First-principles data

Compound  Space group  Case  Functional  Remark  γ_surf [J m-2]
TiB  Pnma, No. 62  (001) surface plane, 4.5-Å-thick slab  DFT (PBEsol)  -  3.31
PtGe2  Pnnm, No. 58  (100) surface plane, 14.4-Å-thick slab  DFT (PBE)  doubtful: it includes the strain energy of another functional's geometry  1.40
BaSeO3  P21/m, No. 11  (100) surface plane, 8.9-Å-thick slab  r2SCAN meta-GGA  doubtful: it includes the strain energy of another functional's geometry  0.58
hcp Ru  -  (10-10) surface plane, 11.6-Å-thick slab  DFT (PBE)  doubtful: it includes the strain energy of another functional's geometry  2.97
wolframite NiWO4  -  (001) surface plane, 7.3-Å-thick slab  PBE+U  doubtful: it includes the strain energy of another functional's geometry  1.27
ZrCo6Ge6  P6/mmm, No. 191  (10-11) surface plane, 7.6-Å-thick slab  r2SCAN meta-GGA  doubtful: it includes the strain energy of another functional's geometry  1.66
Cu2MnSn  Cmcm  (001) surface, 6.5 Å film  r2SCAN meta-GGA  doubtful: it includes the strain energy of another functional's geometry  0.89
NbReSi  P-62m, No. 189  (10-10) surface plane, 6.0-Å-thick slab  r2SCAN meta-GGA  doubtful: it includes the strain energy of another functional's geometry  2.87